[r2SCAN+rVV10] pristine (100) surface of TiN, reaction [C2F3O2]* + MoCl5 → Cl* + [C2F3O2]MoCl4* at a full inhibitor layer of CF3COOH (bound by CF3COOH → C2O2F3* + ½ H2; 5.6 per nm²), cell footprint 1.78 nm² (remark: not checked against measurements; from a constrained structure, not a true saddle): transition-state energy referenced to the reactants at infinite separation = 3.29 eV, activation barrier relative to the adsorbed state = 3.66 eV
[rev-vdW-DF2 on r2SCAN+rVV10 geometries] a-SiOCN (11 at.% H, Si40O40N18C10H14 supercell), reaction Si-O + H2 → Si-H + H-O of one molecule with one Si-O bond, minimum from a search over such bonds (remark: barely checked against measurements; the glass is a bond-switching model; probably about 0.2 eV too low, to judge by coupled cluster on molecules): relative TS energy ΔE_TS (w.r.t. the gas-phase reactant and guest-free glass) = 1.76 eV
[RPBE//r2SCAN+rVV10] clean Mo(110) surface, reaction Ru(C6H6)(chd) → Ru(C6H6)* + chd* (Ru(C6H6)(chd) = (benzene)(1,3-cyclohexadiene)ruthenium), cell footprint 1.12 nm² (remark: r2SCAN+rVV10 missed its lab check on barriers; from a constrained structure, not a true saddle): transition-state energy referenced to the reactants at infinite separation = -0.68 eV
[optB88-vdW//r2SCAN+rVV10] non-crystalline SiO2 with 4.1 surface OH groups per square nanometer, reaction O-H* + WCl5 → O-WCl4* + HCl at a full inhibitor layer of bis(dimethylamino)dimethylsilane (bound by SiMe2(NMe2)2 + H* → SiC4H12N* + C2H7N; 2.1 per nm²), less one molecule per cell,, cell footprint 1.45 nm² (remark: not checked against measurements; one patch of a glass that a learned potential made; the reference layer relaxed to a lower form; the slab has a lower form): transition-state energy referenced to the reactants at infinite separation = -0.08 eV, activation barrier relative to the adsorbed state = 0.89 eV, transition-state destabilization by the inhibitor (positive if raised), inhibited minus uninhibited surface at their respective best sites = 0.46 eV, reaction energy with the products still adsorbed, referenced to the separated reactants = -0.58 eV, reaction energy between isolated reactants and isolated products = -0.39 eV